DFT results

At the transition-state theory on HSE06-D3(BJ)//r²SCAN+rVV10 level, acetone adsorbed on amorphous HfO2 with 6.7 OH per nm² (1.19 nm² cell) (remark: not checked against measurements; one patch of a glass that a learned potential made) shows an Arrhenius E_des for intact molecular desorption at 250 °C of 0.97 eV, a decadic logarithm of the molecular desorption rate constant in s⁻¹ at 150 °C of 5.6, a decadic logarithm of the molecular desorption rate constant in s⁻¹ at 250 °C of 7.8, a decadic logarithm of the molecular desorption rate constant in s⁻¹ at 350 °C of 9.3 and a decadic logarithm of the molecular desorption rate constant in s⁻¹ at 450 °C of 10.4.